Simulation summary

Formula & Case & Theory & Remark & Result \\
\hline
Mo at the coincidence interface of Cu(111) with Ti-terminated TiN(111) & one solute atom per 0.66 nm², matched at 4:3 surface cells, rotated by 30°, TiN strained by -2.4% and -2.4% & r²SCAN & not checked against measurements; an idealized interface, with no sites tried inside the TiN & segregation energy at the most stable site, relative to a substitutional site in bulk Cu (negative = favorable segregation) -1.00 eV \\
Ni at the Σ19 (331)[1-10] symmetric tilt grain boundary in fcc Cu & one solute atom per 1.11 nm² & r²SCAN & this method missed its lab check & segregation energy at the most stable site, relative to a substitutional site in bulk Cu (negative = favorable segregation) -0.04 eV \\
Zn-segregated Cu(111)/wz-AlN(000$\bar{1}$) coincidence interface, N-terminated & A = 0.72 nm² per solute, coincidence lattice of 13:9 surface meshes, azimuthal rotation 13.9°, AlN strained by -2.2% and -2.2% & GGA-PBEsol & not checked against measurements; an idealized interface, with no sites tried inside the AlN; the cell's two interfaces act on each other across the thin layer & segregation energy at the most stable site, relative to a substitutional site in bulk Cu (negative = favorable segregation) -0.52 eV \\
Re at the Cu(111)/bcc Ta(110) coincidence interface & interfacial solute density of one atom per 0.78 nm², 14:10 surface cells in coincidence at 10.2°, tantalum layer strained by 3.1% and -2.7% & RPBE & not checked against measurements; an idealized interface, with no sites tried inside the Ta & segregation energy at the most stable site, relative to a substitutional site in bulk Cu (negative = favorable segregation) -1.43 eV \\
Au at the coincidence heterointerface formed by Ta-terminated trigonal Ta$_{2}$N(0001) and Cu(111) & on the most strongly compressed Cu site, 0.72 nm²/solute, 13:9 matched surface cells, rotated 13.9°, Ta$_{2}$N strained by -1.2%/-1.2% & r²SCAN & not checked against measurements; an idealized interface, with no sites tried inside the Ta2N & impurity segregation energy with respect to the substitutional position in bulk Cu (negative = attractive) 0.55 eV \\
In at the coherent Cu(111)/bilayer h-BN interface & A = 0.66 nm² per solute, coincidence lattice of 1:1 surface meshes, azimuthal rotation 0°, BN strained by 0.7% and 0.7% & RPBE+D4 & not checked against measurements; an idealized interface, with no sites tried inside the BN & segregation energy at the most stable site, relative to a substitutional site in bulk Cu (negative = favorable segregation) -0.97 eV \\
Na at the Cu/β-Si$_{3}$N$_{4}$ coincidence phase boundary, (111) plane of Cu against (0001) plane of β-Si$_{3}$N$_{4}$ & on the most strongly compressed Cu site, 0.50 nm²/solute, 9:1 matched surface cells, rotated 0°, Si$_{3}$N$_{4}$ strained by -0.3%/-0.3% & r²SCAN & not checked against measurements; an idealized interface, with no sites tried inside the Si3N4 & impurity segregation energy with respect to the substitutional position in bulk Cu (negative = attractive) 0.16 eV \\
Ru at the coincidence interface of Cu(111) with two sheets of 2H-MoS2 & A = 1.04 nm² per solute, coincidence lattice of 19:12 surface meshes, azimuthal rotation 6.6°, MoS$_{2}$ strained by -0.2% and -0.2% & RPBE+D4 & not checked against measurements; an idealized interface, with no sites tried inside the MoS2 & segregation energy at the most stable site, relative to a substitutional site in bulk Cu (negative = favorable segregation) -0.73 eV \\